Computed values

With SOGGA, we obtain for La4PtNi3 [Pmm2] an energy of formation of -0.45 eV/atom.
Calculations on CoNi2Pt2Pd [I-4m2] with DFT (r2SCAN) yield an energy of formation of -0.07 eV/atom.
With DFT (PBEsol), we obtain for NbV3O8 [Pm] an energy of formation of -2.43 eV/atom.
With BEEF-vdW, we obtain for a two-dimensional crystal of WMo3ReS10 [Cm] (1 layer thick) (remark: doubtful: it includes the strain energy of another functional's geometry) an energy of formation of -0.71 eV/atom.
With DFT (r2SCAN), we obtain for Ga2Al10As3P5Sb4 [Cm] an energy of formation of -0.44 eV/atom.
Calculations on SrHN [I4mm] with r2SCAN+SOC yield an energy of formation of -0.80 eV/atom.
With DFT (r2SCAN), we obtain for Mg3La3PdAu2 [P-62m] an energy of formation of -0.69 eV/atom.
Calculations on Ca2Au3Al4Si2 [Cmmm] with MS0 (remark: doubtful: it includes the strain energy of another functional's geometry) yield an energy of formation of -0.64 eV/atom.
With DFT (r2SCAN), we obtain for SnPb5S3Te3 [Cm] an energy of formation of -0.50 eV/atom.
Calculations on Ba3Ge4 [Immm] with hybrid DFT (HSE06) (remark: doubtful: it includes the strain energy of another functional's geometry) yield an energy of formation of -0.58 eV/atom.
With DFT (PBEsol), we obtain for KLiCrO4 [I-4] an energy of formation of -2.04 eV/atom.
Calculations on Ni6Cu4AlGa [C2/m] with hybrid DFT (HSE06) yield an energy of formation of -0.18 eV/atom.
Calculations on MgTaNi2 [P4/mmm] with hybrid DFT (HSE06) (remark: doubtful: it includes the strain energy of another functional's geometry) yield an energy of formation of -0.19 eV/atom.
With PET-OMAD-S (machine-learned potential), we obtain for Al2In3GaN2As4 [Cm] an energy of formation of -0.07 eV/atom.
Calculations on TaMoN2 [P-3m1] with mBEEF (remark: doubtful: it includes the strain energy of another functional's geometry) yield an energy of formation of -0.63 eV/atom.
With DFT (r2SCAN), we obtain for Sc2SiGeO7 [P21] an energy of formation of -3.12 eV/atom.
Calculations on Ga3AlBAs5 [Imm2] with OFR2 (remark: doubtful: it includes the strain energy of another functional's geometry) yield an energy of formation of -0.25 eV/atom.
With r2SCAN+SOC, we obtain for SrZn2InGa [I4mm] (remark: doubtful: it includes the strain energy of another functional's geometry) an energy of formation of -0.38 eV/atom.
With DFT (PBEsol), we obtain for Cd4Zr3ScBi4 [I-42m] an energy of formation of -0.31 eV/atom.
Calculations on SrZn2Al5 [Immm] with vdW-DF (remark: doubtful: it includes the strain energy of another functional's geometry) yield an energy of formation of -0.21 eV/atom.
With optPBE-vdW, we obtain for La2YSb2 [P4/mbm] (remark: doubtful: it includes the strain energy of another functional's geometry) an energy of formation of -1.04 eV/atom.
With hybrid DFT (HSE06), we obtain for Ti2Cr2CuTe8 [Imm2] an energy of formation of -0.60 eV/atom.
Calculations on Y6PSb5 [C2/m] with DFT (PBEsol) yield an energy of formation of -1.25 eV/atom.
Calculations on MgHg2SeTe2 [Cm] with PET-MAD-S 1.6 (machine-learned potential) yield an energy of formation of -0.53 eV/atom.